{"compound": "indium iron phosphide (In7FeP8)", "space_group": "Fmm2", "system": "dopants close together", "method": "GGA-PBEsol", "remark": "doubtful: the cells may be in different spin or electronic states, so their differences needn't come from the stated change", "pair interaction energy (negative = attractive) [eV]": -0.442}
{"compound": "Sb12Se2Te21", "space_group": "P1", "system": "dopants close together", "method": "rVV10", "remark": "doubtful: the cell's symmetry or starting geometry may have kept it from a lower structure", "pair interaction energy (negative = attractive) [eV]": -0.400}
{"compound": "AlGa5MgN2P5", "space_group": "P1", "system": "dopants close together", "method": "PET-OMat-S (machine-learned potential)", "pair interaction energy (negative = attractive) [eV]": 0.219}
{"compound": "Zn4In4PO9", "space_group": "R3m", "system": "middle pair", "method": "PET-OMat-S (machine-learned potential)", "pair interaction energy (negative = attractive) [eV]": 2.144}